Calculated properties

An atomically thin sheet of PtSe2 (on the lattice of PtS2) was studied in HSE06@PBE, where its calculated direct band gap equals 1.914 eV.